Calculated properties

Task: estimate the r2SCAN+rVV10 result for an In atom (bonded to Ni of the surface) of reacted InCl3 (split into In (on Ni) and 3 × Cl (on Si)) on pristine (010) facet of Pnma NiSi (smallest lattice constant b) (areal coverage of 0.89 per square nanometer) (remark: the thin slab distorts; the surface is metastable, as it has a lower form; other products may be lower).
Answer: length of the In-Ni bond to the substrate 2.56 Å and height h above the top non-H atom of the adsorbate-free slab 2.3 Å